With ωB97M-V/SMD//B3LYP-D4, we obtain for the second transition state in the aqueous cleavage of the Sc-O bond of ScCl2(H2O)-OSc(OH)2(H2O) (a cluster model of Sc2O3) by F⁻ (3 further explicit waters, etchant at 1 mol/L, a path on which the metal first binds the new group; at this point: Sc-O breaks and H transfer) a Sc-O Wiberg bond order (bond to the leaving group) of 0.16, an intrinsic atomic orbital charge on the central Sc of 1.18 e and an intrinsic atomic orbital charge on the leaving O of -0.77 e.
With HSE, we obtain for a defect pair of a magnesium-on-hafnium substitution and a vacancy on the oxygen sublattice in ordered Hf0.5Zr0.5O2 in Pc (polar orthorhombic phase, Hf and Zr in alternate (001) planes, charge -1, spin 1/2, on the O site with 2 Hf and 1 Zr at a mean 2.11 Å, about C1 symmetry, nucleus: O with 2 Hf at 2.12 to 2.24 Å and 2 Zr at 2.15 to 2.23 Å, 2.23 Å from the atom with the most spin) a principal ¹⁷O hyperfine value (smallest in size) of -9.90 MHz, a principal ¹⁷O hyperfine value (middle in size) of -9.98 MHz, a principal ¹⁷O hyperfine value (largest in size) of -13.7 MHz and a core-polarization part of the isotropic ¹⁷O hyperfine coupling of 0.66 MHz.
With r²SCAN with semicore states, we obtain for an In atom (bonded to 5 O at 2.09 to 2.20 Å) in amorphous indium-gallium oxide (1:5 In:Ga) (quenched, defect-free, sample ID 8) (remark: such values missed their lab check, which had only other elements; a learned potential made the glass; the sign means little, as η is near 1) a quadrupole coupling C_Q of ¹¹⁵In of 272 MHz.
Calculations on an O atom (in C4FeO4; bonded to C, and to Hf of the surface; one of 2 alike) of the adsorbed product of the step Fe(CO)5 → Fe(CO)4* + CO on hydroxylated monoclinic HfO2(-111), with 2.3 terminal OH and 2.3 bridging OH per nm² (coverage 0.76 per nm²) with r²SCAN ΔSCF on r²SCAN+rVV10 geometries (remark: its lab check passed, but had no case like this; the product may have lower forms) yield an initial-state part of the O 1s shift (relative to the substrate's own line) of 2.75 eV.
With HSE06-D3(BJ)//r²SCAN+rVV10, we obtain for the reaction O-GaEt2* + N2H4 → O-GaEt(NHNH2)* + C2H6 (co-reactant's ligand exchange; following O-H* + GaEt3 → O-GaEt2* + C2H6; the grafted Ga is bonded to one O and one OH of the surface) on α-cristobalite SiO2(101) with a single-silanol surface concentration of 4.9 × 10¹⁴ cm⁻² (lateral cell size 1.63 nm²) (remark: r2SCAN+rVV10 missed its lab check on barriers) an activation barrier (from the adsorbed state) of 1.27 eV, a transition-state energy (relative to the separated reactants) of 0.11 eV and a reverse barrier (from the adsorbed products) of 0.96 eV.
Calculations on bulk ZnO (P63mc) in which germanium occupies 6.25% of the zinc positions (impurity density 2.6×10²¹ cm⁻³) (periodic array of neutral dopants, undoped r2SCAN lattice, site symmetry m, no SOC) with TASK on r²SCAN geometries (remark: not checked against measurements) yield a band velocity relative to the undoped band's (corrected for the array's band folding, conduction band, at the level that one electron per dopant would reach) of 0.86, a spectral weight kept by the unfolded band (conduction band, at the level that one electron per dopant would reach) of 66 %, a share of the band on Ge (conduction band, at the level that one electron per dopant would reach) of 6.1 % and a share of the band on the replaced atom before doping (conduction band, at the level that one electron per dopant would reach) of 2.7 %.
With r²SCAN, we obtain for Ce on Ti's site in tetragonal PbTiO3 in P4mm a Bader charge of the Ce atom (defect charge +2) of 2.38 e, a Bader charge of the Ce atom (defect charge 0) of 2.34 e and a Bader charge of the Ce atom (defect charge -1) of 2.15 e.
Calculations on a Cl atom (bonded to Mo, and to Zr of the surface; Cl-Mo 2.59 Å, Cl-surface Zr 2.68 Å) of intact adsorbed MoOCl4 on pristine monoclinic ZrO2(-111) (adsorbed at an areal density of 0.75/nm²) with HSE06 ΔSCF on r²SCAN+rVV10 geometries (remark: its lab check passed, but had no case like this; partly dissociated, with a bond stretched by over 18%) yield a core-level Cl 2p3/2 binding energy (from the vacuum level of the adsorbate-free surface, calibrated to one measured line) of 203.63 eV.
With r²SCAN+rVV10, we obtain for a neutral S atom on Si's site in clean Si(001)-2×1, strained by −3.0% in its plane (2.22 nm² cell) a mean length of the S atom's bonds to the host (in the top atomic layer) of 2.32 Å, a mean length of the S atom's bonds to the host (in the second atomic layer) of 2.35 Å, a mean length of the S atom's bonds to the host (in the third atomic layer (between the dimer rows)) of 2.43 Å, a mean length of the S atom's bonds to the host (in the fourth atomic layer (between the dimer rows)) of 2.43 Å and a mean length of the S atom's bonds to the host (in the ninth atomic layer) of 2.41 Å.
Calculations on an iridium-on-gallium substitution in GaAs (minimum-energy configuration at every charge state) with DD-r²SCAN (remark: the spin is unsure) yield a transition level above valence band (+1/0) of 0.53 eV, a pressure coefficient of the transition level's height above the valence band (+1/0) of -3 meV/GPa and a pressure coefficient of the transition level's depth below the conduction band (+1/0) of 117 meV/GPa.
With harmonic transition-state theory on RPBE//rev-vdW-DF2, we obtain for the reaction Mo(CH2CHCH2)Cp(CO)2* → Mo(CH2CHCH2)(CO)2* + (Cp)* on Mo(110) precovered with 1.1 (Cp) per nm² (lateral cell area: 1.75 nm²) (remark: it may split as it lands; the saddle has no imaginary mode on a rigid slab; a lower path may have been missed; DFT didn't follow the whole path; may be too fast, as any rise to the separated fragments isn't counted) a log10 of the forward rate constant in s⁻¹ (200 °C) of -11.7, a log10 of the forward rate constant in s⁻¹ (300 °C) of -7.4 and a log10 of the forward rate constant in s⁻¹ (400 °C) of -4.4.
Calculations on AlH2Cl* → AlHCl* + H* on D0₂₃-ZrAl3(110), Al-terminated with RPBE//rev-vdW-DF2 (remark: this method puts whole depositions too far uphill) yield a reaction energy (each species adsorbed separately) of 0.16 eV.
With rev-vdW-DF2, we obtain for the band of the Al-O stretch of O bonded to three Al and Hf (mixed with the motion of the slab's own bonds; antisymmetric Al-O stretch of O bonded to two Al and Hf; one mode per cell) at the reacting site before the step HfCl3* → HfCl2* + Cl* (earlier: HfCl4 dissociates at its bond to Cl) on clean α-Al2O3(0001) surface (A_cell = 1.4 nm²) (remark: not checked against measurements; other bonds also changed, which the equation doesn't show; less sure, as it couples to atoms that were held) an infrared intensity (per cell, field normal to the surface) of 18 km/mol.
Calculations on HI* → H* + I* on Cl-precovered Ir(111) (7.8 Cl/nm²) (lateral cell area: 1.03 nm²) with optB88-vdW//rev-vdW-DF2 (remark: not checked against measurements; the layer rearranges into a higher form than its reference, and a lower one may exist; the search may have missed a lower arrangement of the layer) yield a reaction energy (each species adsorbed separately) of -0.76 eV.
Calculations on a cobalt-on-silicon substitution in zinc-blende Si0.5Ge0.5 (ordered alloy phase, nearly tetrahedral (~Td) spin-3/2 center, charge state -2) with HSE yield a net spin on all the Co atoms of 2.46 electrons, a net spin on all the Ge atoms of 0.28 electrons and a net spin on all the Si atoms of 0.27 electrons.
Calculations on the etch step (*Ge)(*GeH)2Ge• + CHF3(g) → (*Ge)(*GeH)2GeF + CHF2(g) (the dangling bond taking F from CHF3) on Ge(110), with one H on each top Ge atom (1.36 nm² cell) with HSE06-D3(BJ)//r²SCAN+rVV10 with a ωB97M-V cluster correction (remark: r2SCAN+rVV10 missed its lab check on barriers; semilocal DFT tends to lower or remove radicals' barriers) yield an activation barrier (from the adsorbed state) of 1.84 eV, a transition-state energy (relative to the separated reactants) of 1.69 eV, a reverse barrier (from the adsorbed products) of 1.14 eV and an overall barrier (largest rise from any state to a later one, desorption included) of 1.84 eV.
With TASK on r²SCAN geometries, we obtain for SiGe (F-43m) with Zn on 3.12% of the Si sites (7.3×10²⁰ cm⁻³) (ordered alloy, periodic array of neutral dopants, at the undoped r2SCAN lattice, no spin-orbit coupling) (remark: not checked against measurements; the band is ill-defined at some k-points; the Fermi level is uncertain) a Fermi level below the valence band edge of 0.433 eV and a Fermi level below the conduction band edge of 1.350 eV.
Calculations on the reaction 2 Co(iPr-dad)2(g) + SiHCl3(g) → Co2Si(s) + 21/2 C2H4(g) + 8 HCN(g) + 3 CH4(g) + 3 HCl(g) (iPr-dad: 1,4-diisopropyl-1,4-diazabutadiene) with rev-vdW-DF2 (remark: this method missed its lab check, putting depositions too far uphill) yield an electronic reaction energy of 19.24 eV, a reaction free energy with each gas at 1 bar (200 °C) of 0.79 eV, a reaction free energy with each gas at 1 bar (300 °C) of -2.62 eV and a reaction free energy with each gas at 1 bar (400 °C) of -6.01 eV.
With HSE, we obtain for a molybdenum-on-germanium substitution in argutite (GeO2) (charge +1, spin 1/2, about D2h symmetry, nucleus: O with 2 Ge at 1.89 to 1.94 Å and 1 Mo at 1.94 Å, 1.94 Å from the atom with the most spin, mean of 4 alike) a net p spin on the atom (in its PAW sphere) of -0.008 electrons.
With r²SCAN, we obtain for Fe migration by the interstitial mechanism in Ti5Si3 in P63/mcm a magnetic moment of Fe (in the lowest state) of 0 μB, a relaxation volume (in the lowest state) of 9.5 Å³, a shortest Fe-Ti distance (in the lowest state) of 2.06 Å and a shortest Fe-Si distance (in the lowest state) of 2.67 Å.
Calculations on an ordered monolayer of the aminosilane C12H29NSi (O-H* + R-SiMe2(NMe2) → O-SiMe2R* + HNMe2, R = octyl) on Si(111), with one OH on each top Si atom (molecules packed at 2.23 per nm², 2 to a cell) with BEEF-vdW on rev-vdW-DF2 geometries (remark: not checked against measurements) yield a reaction energy per molecule (from the uncoated surface and the gas, negative if favourable) of -1.14 eV.
With BEEF-vdW on rescaled rev-vdW-DF2 geometries, we obtain for inward diffusion of F at the stepped Rh(211) surface (1.4 F atoms/nm², from its most stable site up to 2.15 Å deep to that 2.15 to 4.3 Å deep) (remark: not checked against measurements; a host atom moved far off its site; the saddle leads to a state with a displaced host atom; not the effective barrier, as the route passes a lower minimum that would trap the atom) an energy of the saddle point relative to the starting site (without zero-point energy) of 1.41 eV.
With HSE, we obtain for an iron-on-aluminum substitution in AlN (charge +1, spin 2, about C3v symmetry, nucleus: Fe with 4 N at 1.89 to 1.91 Å, part of the defect and with the most spin) (remark: transition-metal guests' couplings missed their lab check; the orbital term is left out, and may be large) a principal ⁵⁷Fe hyperfine value (smallest in size) of -10.1 MHz, a principal ⁵⁷Fe hyperfine value (middle in size) of -10.1 MHz, a principal ⁵⁷Fe hyperfine value (largest in size) of -18.7 MHz and a core-polarization part of the isotropic ⁵⁷Fe hyperfine coupling of -30.4 MHz.
Calculations on the reaction La-O + HCl → La-Cl + H-O of one molecule with one La-O bond in non-crystalline La2O3 (one typical site: 2.46 Å bond, attacked La with 7 O neighbors, leaving O with 4 La neighbors, angles to the bond 104°, 106° and 135°) with PBE0-D3(BJ) on r²SCAN+rVV10 geometries (remark: a learned potential made the glass; the molecule falls apart with no barrier; the attacked bond doesn't fully break) yield a calculated gap of the cell at Γ (in the product) of 5.74 eV.